Computed values

crystal  space group  theory  formation energy [eV/atom]
caesium tetrachloroferrate(III)  I4_1/a, No. 88  r²SCAN+rVV10  -1.63
Li2Ni3O5  C2/m, No. 12  r2SCAN  -1.48
ordered RbI0.25Br0.75  Pm-3m, No. 221  rev-vdW-DF2  -1.72
sodium tetraiodoindate  I-4, No. 82  PBE  -0.78